Computed values

According to r2SCAN+U, LiNiSnO4 [Imma] has a shear modulus of 65 GPa and a Young's modulus of 163 GPa.
At the r2SCAN+U level, Cu2MoO5 [C2/m] shows a shear modulus of 23 GPa and a Young's modulus of 62 GPa.
According to r²SCAN, FeGaAl intermetallic [P4/nmm] has a shear modulus of 96 GPa and a Young's modulus of 229 GPa.
At the r²SCAN level, Nb2Co3Ga [P63/mmc] shows a shear modulus of 82 GPa and a Young's modulus of 214 GPa.
According to r²SCAN, D019 Fe3Ge [P63/mmc] has a shear modulus of 57 GPa and a Young's modulus of 151 GPa.
At the r²SCAN level, WKSbO6 [Ima2] shows a shear modulus of 66 GPa and a Young's modulus of 162 GPa.
According to r2SCAN+U, MgFeGaO4 [Imma] has a shear modulus of 79 GPa and a Young's modulus of 207 GPa.
According to r²SCAN, the yttrium molybdenum nitride YMoN3 [Pna2_1] has a shear modulus of 74.8 GPa and a Young's modulus of 195 GPa.